Calculated properties

Calculations on Ge1 Li1 N1 O1 (Pmmn) with LDA (remark: doubtful) yield a hole effective mass (harmonic mean over directions) of 0.770 m_e.
With r²SCAN, we obtain for Cd3Zn2Se3Te2 (Cm) a hole effective mass (harmonic mean over directions) of 0.267 m_e.
With r²SCAN, we obtain for In1 La1 Se2 (P2_1) a hole effective mass (harmonic mean over directions) of 0.358 m_e.
With r²SCAN, we obtain for Hg1 S1 Se3 Zn3 (P3m1) a hole effective mass (harmonic mean over directions) of 0.295 m_e.
With PBEsol, we obtain for As1 Ca1 O6 Sb1 (P312) a hole effective mass (harmonic mean over directions) of 3.447 m_e, a VRH shear modulus G of 58.71 GPa, an E_Hill of 150.2 GPa, a c11 of 270.1 GPa and a c12 of 119.2 GPa.
Calculations on Na1 S5 Tl1 (Cm) with HLE16 (remark: doubtful) yield a hole effective mass (harmonic mean over directions) of 1.714 m_e.
Calculations on La1 O6 Sb1 Zr1 (P312) with PBEsol (remark: doubtful) yield a hole effective mass (harmonic mean over directions) of 2.129 m_e.
With r²SCAN+D4, we obtain for Ga5P2As2Sb (Imm2) a hole effective mass (harmonic mean over directions) of 0.259 m_e.